First-principles data

At the transition-state theory on r²SCAN+rVV10 level, H2 adsorbed on amorphous HfO2 with 6.7 OH per nm², carrying the product of O-H* + Ru(PhEt)(Et-chd) → O-Ru(PhEt)(Et-chd·H)* (1.19 nm² cell) (remark: not checked against measurements; one patch of a glass that a learned potential made; the precursor's own reaction is doubtful) shows a Arrhenius activation energy of molecular desorption (250 °C) of 0.05 eV, a log10 of the prefactor of molecular desorption in s⁻¹ (250 °C) of 13.3, a log10 of the rate constant of molecular desorption in s⁻¹ (150 °C) of 12.7, a log10 of the rate constant of molecular desorption in s⁻¹ (250 °C) of 12.9, a log10 of the rate constant of molecular desorption in s⁻¹ (350 °C) of 12.9 and a log10 of the rate constant of molecular desorption in s⁻¹ (450 °C) of 13.0.
According to optB88-vdW//r²SCAN+rVV10, (1-ethyl-1,4-cyclohexadiene)(ethylbenzene)ruthenium adsorbed on Co(0001) (clean surface) (in-plane cell area 1.47 nm²) (remark: not checked against measurements; the adsorbed molecule has a nearly broken bond) has a molecular adsorption energy (negative if bound) of -1.86 eV.
According to transition-state theory on r²SCAN+rVV10, the reaction C5H9O2* + H2 → tBuCOOH + H* at a full inhibitor layer of pivalic acid (bound by tBuCOOH → C5H9O2* + ½ H2; 3.8 per nm²) on bare Ru(0001) (1.57 nm² cell, gas at 10 Pa) (remark: this method missed its lab check on layers' densities and losses; a bond of the adsorbed molecule is much longer than in the gas) has a Arrhenius activation energy of the reaction from the adsorbed state (250 °C) of 0.68 eV, a log10 of the prefactor of the reaction from the adsorbed state in s⁻¹ (250 °C) of 12.8 and a log10 of the rate constant of the reaction from the adsorbed state in s⁻¹ (250 °C) of 6.2.
According to HSE06-D3(BJ)//r²SCAN+rVV10, the reaction O-H* + SiMe2(NMe2)2 → O-SiMe2(NMe2)* + HNMe2 (SiMe2(NMe2)2 = bis(dimethylamino)dimethylsilane) on wurtzite CoO(0001) with 5.7 bridging OH per nm² (a model of cobalt's native oxide) (1.40 nm² cell) (remark: not checked against measurements) has a reaction energy (from the separated reactants to the adsorbed products) of -1.65 eV, a reaction energy (from the separated reactants to the separated products) of -1.22 eV and a desorption energy of the gaseous product of 0.44 eV.
At the transition-state theory on r²SCAN+rVV10 level, the reaction O-[C3H9Si]* + CoCp(CO)2 → O-Co(CO)2* + [C3H9Si]C5H5 (CoCp(CO)2 = dicarbonyl(cyclopentadienyl)cobalt) at a full inhibitor layer of (dimethylamino)trimethylsilane (bound by SiMe3(NMe2) + H* → SiC3H9* + C2H7N; 2.8 per nm²), less one molecule per cell, on non-crystalline SiO2 with 4.1 surface OH groups per square nanometer (lateral cell area 1.45 nm², under 10 Pa of gas) (remark: not checked against measurements; from a constrained structure, not a true saddle; one patch of a glass that a learned potential made; the final products' energy is unknown; the slab has a lower form; with estimated vibrations) shows a log10 of the net rate per site in s⁻¹, ignoring competing reactions (150 °C) of -41.3, a log10 of the net rate per site in s⁻¹, ignoring competing reactions (250 °C) of -33.5 and a log10 of the net rate per site in s⁻¹, ignoring competing reactions (350 °C) of -28.2.
At the optB88-vdW//r²SCAN+rVV10 level, the reaction C3H9Si* → CH3* + C2H6Si* at a full inhibitor layer of (dimethylamino)trimethylsilane (bound by SiMe3(NMe2) → SiC3H9* + C2H6N*; 1.2 per nm²) on W(110), with half a layer of O in threefold hollows (2×1) (1.70 nm² cell) (remark: r2SCAN+rVV10 missed its lab check on layers' densities and losses; the products may lie far above their lowest places) shows a reaction energy (to the adsorbed products) of 0.78 eV.
At the r²SCAN+rVV10 level, H2 adsorbed on a full inhibitor layer of butanethiol (bound by BuSH + OH* → C4H9S* + H2O; 3.8 per nm²) on OH-terminated disordered RuO2 layer on Ru(0001) at 3.8 OH/nm², modelling native ruthenium oxide (in-plane cell area 1.57 nm²) (remark: a structure isn't fully relaxed; one patch of a glass that a learned potential made) shows a change in the cell's dipole moment on adsorption (positive if its positive end points outward) of 0.06 e Å, a change in work function on adsorption of -0.06 eV, a zero-point correction to the adsorption energy of 0.19 eV and a harmonic entropy of adsorption (250 °C, 1 bar) of -127 J/(mol K).
At the optB88-vdW//r²SCAN+rVV10 level, the reaction [C4H9S]* + Ru(chd)(CO)3 → [C4H9S]Ru(chd)(CO)2* + CO (Ru(chd)(CO)3 = tricarbonyl(1,3-cyclohexadiene)ruthenium) at a full inhibitor layer of butanethiol (bound by BuSH → C4H9S* + ½ H2; 6.1 per nm²) on Cu(111) (clean surface) (in-plane cell area 1.48 nm²) (remark: not checked against measurements; from a constrained structure, not a true saddle) shows a transition-state energy (relative to the separated reactants) of 6.79 eV and an activation barrier (from the adsorbed state) of 7.32 eV.
According to r²SCAN+rVV10, the reaction C5H9O2* → C5H9O* + O* at a full inhibitor layer of pivalic acid (bound by tBuCOOH → C5H9O2* + ½ H2; 3.9 per nm²) on pristine (100) surface of TiN (in-plane cell area 1.78 nm²) has a C-O distance at the transition state (a bond that the reaction breaks) of 1.96 Å, a lower bound on the transition state's imaginary frequency of 241 cm-1 and a zero-point correction to the activation barrier of -0.08 eV.
According to transition-state theory on HSE06-D3(BJ)//r²SCAN+rVV10, Mo(CO)6 adsorbed on a full inhibitor layer of trimethoxy(phenyl)silane (bound by SiPh(OMe)3 + H* → SiC8H11O2* + CH4O; 1.8 per nm²) on non-crystalline Al2O3 with 7.2 surface OH groups per square nanometer (in-plane cell area 1.11 nm²) (remark: not checked against measurements; one patch of a glass that a learned potential made; the slab has a lower form; with estimated vibrations) has a Arrhenius activation energy of molecular desorption (250 °C) of 0.50 eV, a log10 of the rate constant of molecular desorption in s⁻¹ (150 °C) of 10.4, a log10 of the rate constant of molecular desorption in s⁻¹ (250 °C) of 11.6 and a log10 of the rate constant of molecular desorption in s⁻¹ (350 °C) of 12.3.
According to transition-state theory on optB88-vdW//r²SCAN+rVV10 (no better than guessing on published processes), the initial uptake of tris(methylcyclopentadienyl)yttrium with no inhibitor on clean (110) surface of tungsten in comparison with amorphous HfO2 bearing 6.7 OH per square nanometer (precursor pressure of 10 Pa) (remark: r2SCAN+rVV10 missed its lab check on sticking probabilities; first steps on ideal surfaces, not a film's selectivity; one patch of a glass that a learned potential made; this approach missed its lab check on selectivity; uptake on W(110) may be too high) has a log10 of the uptake rate on W(110) over that on HfO2 (150 °C) of 0.0, a log10 of the uptake rate on W(110) over that on HfO2 (250 °C) of 0.0 and a log10 of the uptake rate on W(110) over that on HfO2 (350 °C) of 0.0.
At the optB88-vdW//r²SCAN+rVV10 level, the reaction MoCl4* + H2 → MoHCl3* + HCl on amorphous WO3 with a surface OH density of 4.1 per nm², a proxy for native tungsten oxide, with the product of O-H* + MoCl5 → O-MoCl4* + HCl in place (in-plane cell area 1.46 nm²) (remark: not checked against measurements; one patch of a glass that a learned potential made; the precursor's own reaction is doubtful) shows an activation barrier (from the adsorbed state) of 1.05 eV, a transition-state energy (relative to the separated reactants) of 1.02 eV, a reaction energy (from the separated reactants to the adsorbed products) of 0.85 eV, a reaction energy (from the separated reactants to the separated products) of 0.99 eV and a desorption energy of the gaseous product of 0.14 eV.
At the transition-state theory on r²SCAN+rVV10 level, the reaction Ru(PhEt)(Et-chd) → Ru(PhEt)* + Et-chd (Ru(PhEt)(Et-chd) = (1-ethyl-1,4-cyclohexadiene)(ethylbenzene)ruthenium) on Cl-terminated Si(100)-(2×1), one Cl per surface dimer atom (lateral cell area 1.18 nm², under 10 Pa of gas) (remark: this method missed its lab check on sticking probabilities; a lower path may exist; a spin crossing wasn't calculated; crowded by its periodic images) shows a log10 of the reverse rate constant in s⁻¹ (250 °C) of 7.7 and a log10 of the reaction probability per collision (250 °C) of -16.4.
According to transition-state theory on optB88-vdW//r²SCAN+rVV10, the reaction O-H* + HfCl4 → O-HfCl3* + HCl on GaN(0001) with three OH and one H2O per four surface Ga atoms (lateral cell area 1.05 nm², under 10 Pa of gas) (remark: r2SCAN+rVV10 missed its lab check on sticking probabilities; a lower path may exist; other bonds change too; the polar slab has an unscreened field; the slab has a lower form) has a log10 of the reverse rate constant in s⁻¹ (250 °C) of 6.8 and a log10 of the reaction probability per collision (250 °C) of 0.0.
At the transition-state theory on rev-vdW-DF2//r²SCAN+rVV10 level, the reaction Ge-H* + aniline → Ge-NHPh* + H2 on H-terminated Ge(100)-(2×1), one H per surface dimer atom (lateral cell area 1.28 nm², under 10 Pa of gas) (remark: this method missed its lab check on sticking probabilities; a lower path may exist; with estimated vibrations) shows a log10 of the net rate per site in s⁻¹, ignoring competing reactions (150 °C) of -18.9, a log10 of the net rate per site in s⁻¹, ignoring competing reactions (250 °C) of -15.4, a log10 of the net rate per site in s⁻¹, ignoring competing reactions (350 °C) of -13.0 and a log10 of the net rate per site in s⁻¹, ignoring competing reactions (450 °C) of -11.3.
At the r²SCAN+rVV10 level, tricarbonyl(trimethylenemethane)ruthenium adsorbed on a full inhibitor layer of pinacolborane (bound by HBpin + H* → BC6H12O2* + H2; 1.7 per nm²) on amorphous Si3N4 with 4.3 NH2 and 4.3 NH per 100 Å² of surface (in-plane cell area 1.16 nm²) (remark: not checked against measurements; one patch of a glass that a learned potential made; the slab has a lower form) shows a molecular adsorption energy (negative if bound) of -0.56 eV.